DFT (PBEsol) gives nitrogen substituting for hydrogen (N(H)) (next to 2 Ga, 2 H and 1 Zr) in monoclinic ZrGaH3 (C2/c) (1 in 18) a unit-cell parameter a of 3.458 angstrom, a unit-cell edge length b of 11.01 angstrom, a lattice constant c of 5.640 angstrom, a mean dopant-site bond length (CN = 5) of 2.260 angstrom and a per-atom volume change ΔV/V0 of 5.354 %.
PBE+D3(BJ) gives HfTaSe4 (P2/m) a unit-cell parameter a of 6.086 angstrom, a unit-cell edge length b of 3.560 angstrom, a lattice constant c of 6.192 angstrom, a D_calc of 8.357 g/cm³, a mean nearest-neighbor separation of 2.613 angstrom and a lattice parameter β (conventional cell) of 90.05 deg.